{"formula": "kyanite (Al2SiO5)", "case": "Al vacancy, on the 2i (0.04, 0.32, 0.3) site", "xc": "r2SCAN with HSE06 band edges", "remark": "further charges may be stable", "trap level E_t − E_v (2−/3−) [eV]": 3.75, "trap depth E_c − E_t (2−/3−) [eV]": 3.95}
{"formula": "ordered ZnSiSb0.5As1.5", "sg": "C2, #5", "case": "interstitial H atom, at the defect's most favorable μ limit", "xc": "r2SCAN with HSE06 band edges", "energy of formation for net charge +1 with the electron chemical potential at the VBM [eV]": 1.17, "energy of formation for net charge -1 with the electron chemical potential at the VBM [eV]": 2.34}
{"formula": "BN", "sg": "F-43m", "case": "C on N's site next to S on N's site", "xc": "DFT (r2SCAN)", "ΔE relative to the closest pair (lowest found, q = 0, d = 3.61 Å) [eV]": 0.28}
{"formula": "delafossite CuInO2", "sg": "R-3m, #166", "case": "(01-15) facet, terminated by a half-occupied layer of Cu, with InO2 beneath, from the bulk band edges", "xc": "hybrid DFT (HSE06)", "valence band maximum below the vacuum level [eV]": 5.40}
{"formula": "ZrCuSiAs-type LaZnAsO", "case": "Al at the Zn position", "xc": "hybrid DFT (HSE06)", "trap level E_t − E_v (+/0) [eV]": 1.31, "trap depth E_c − E_t (+/0) [eV]": 0.00}
{"formula": "CrNbS5", "sg": "P21/m", "case": "(101) surface, ending in S over S, S and S", "xc": "r2SCAN+rVV10", "mean of the two principal surface stresses (tension positive) [N/m]": 0.6}
{"formula": "AcSF", "sg": "P4/nmm, #129", "case": "F-on-S antisite", "xc": "hybrid DFT (HSE06)", "trap level E_t − E_v (+/0) [eV]": 2.89, "trap depth E_c − E_t (+/0) [eV]": 0.02}
{"formula": "CoGa4", "sg": "Im-3m, #229", "case": "(110) facet, terminated by a half-occupied layer of Ga, with CoGa2 beneath", "xc": "DFT (r2SCAN)", "vertical relaxation of surface gallium (negative towards the centre of the slab) [Å]": -0.77}